Calculated properties

## CaLaMg (P4/nmm)
r2SCAN results
interband ε2 at 3 eV: 6.1
interband ε2 at 5 eV: 2.6

## Ba4Zn3Si5 (P-6m2)
r2SCAN results
interband ε2 at 0.5 eV: 17
interband ε2 at 0.75 eV: 13
interband ε2 at 1 eV: 7.2
interband ε2 at 1.25 eV: 17
interband ε2 at 1.5 eV: 14
interband ε2 at 2 eV: 9.6